{"compound": "TaZrCN", "space_group": "Pmm2", "system": "fixed HfZrCN cell", "method": "DFT-r2SCAN", "room-temperature resistivity [μΩ·cm]": 35.1}
{"compound": "Sn3S2Se4", "space_group": "P-3m1", "system": "(0001)-plane biaxial strain: +1.5%", "method": "r2SCAN+D3(BJ)", "remark": "without LO-TO splitting", "maximum zone-center phonon frequency (no LO-TO splitting) [cm-1]": 317}
{"compound": "CaMg2SeS2", "space_group": "Immm", "method": "DFT-r2SCAN", "V/N [A^3/atom]": 20.6}
{"compound": "Ba3Hf2TiO9", "space_group": "P-3m1", "method": "DFT-HSE06", "calculated energy band gap [eV]": 4.25}
{"compound": "SnSi11", "space_group": "P-4m2", "method": "DFT (LDA)", "calculated energy band gap [eV]": 0.21}
{"compound": "NaGaSnO4", "space_group": "I-4", "method": "DFT (LDA)", "remark": "doubtful: it relaxed to a cell whose proportions differ from the given one's by over 8%", "Hill-averaged shear modulus GH [GPa]": 16.29, "Hill Young's modulus EH [GPa]": 43.07, "elastic modulus C11 [GPa]": 96.73, "elastic modulus C12 [GPa]": 37.06, "elastic modulus C13 [GPa]": 31.99}
{"compound": "yttrium sulfide", "space_group": "C2/c", "system": "fixed Sc2S3 cell", "method": "DFT-r2SCAN", "mean nearest-neighbour distance [angstrom]": 2.584, "mean bond length between the Y site and its 6 nearest neighbours [angstrom]": 2.616}
{"compound": "BeHg4SSe4", "space_group": "R3m", "method": "DFT-HSE06", "calculated minimum direct band gap [eV]": 0.311, "direction-averaged hole mass mh (harmonic mean) [m0]": 0.102}